Calculated properties

[r²SCAN+rVV10] ordered Mg₀.₅Cd₀.₅Sb₂ in #4: computed energy band gap = 1.06 eV
[HSE] AlB2N3 in Imm2: computed energy band gap = 4.37 eV